When Hf3Au2CuAl3 (P-62m) is calculated with hybrid DFT (HSE06) (remark: doubtful: it includes the strain energy of another functional's geometry), the formation energy per atom is -0.54 eV per atom.